G0W0@ωB97X-D3(BJ)//ωB97X-D3(BJ) predicts that gaseous In(vinyl) (name: vinylindium) (remark: not checked against measurements) has an electron binding energy of occupied level 8, numbered downward from the highest with degenerate levels taken together of 24.0 eV and an electron binding energy of occupied level 9, numbered downward from the highest with degenerate levels taken together of 24.2 eV.

rev-vdW-DF2 gives SiH4 on NiSi(111) (Ni/Si termination) precovered by N,N′-diisopropylacetamidinate at 1.3 per nm² (1.54 nm² cell, iPr-amd: N,N'-diisopropylacetamidinate) (remark: this method missed its lab check on clean surfaces; an adsorbed state may be short-lived) a binding energy to the surface (negative if bound) of -0.33 eV.

r2SCAN meta-GGA predicts that Zr incorporated on the Sc sublattice neighboring Al incorporated on the Sc sublattice in bixbyite Sc2O3 (net charge -1, on 6-fold Sc (Sc–O distance 2.12 Å) and 6-fold Sc (Sc–O distances 2.08 to 2.16 Å) sites) (remark: such values missed their lab check) has an O 1s EB(defective) − EB(pristine) in the initial-state picture for an atom 1.2 Å from the defect centre of -0.20 eV, an O 1s EB(defective) − EB(pristine) in the initial-state picture for an atom 1.4 Å from the defect centre of -0.20 eV, an O 1s EB(defective) − EB(pristine) in the initial-state picture for an atom 2.4 Å from the defect centre of -0.32 eV, an O 1s EB(defective) − EB(pristine) in the initial-state picture for an atom 2.6 Å from the defect centre of -0.32 eV, a ΔEB(O 1s) relative to the perfect crystal (initial state, mean of 2 atoms 2.8 Å from the defect centre) of 0.11 eV and an O 1s EB(defective) − EB(pristine) in the initial-state picture for an atom 3.2 Å from the defect centre of -0.24 eV.

r²SCAN+rVV10 predicts that a gain peak (mostly the antisymmetric deformation of CH3 bonded to N) in the infrared difference spectrum (after less before, reacting groups only, field normal to the surface, 20 cm-1 line width) of the step SiMe3(NMe2) → SiMe3* + NMe2* on bare MgO(100) surface (simulation cell of 1.4 nm²) (remark: such values missed their lab check in r2SCAN+rVV10; the product may have lower forms) has a harmonic frequency of 1503 cm⁻¹.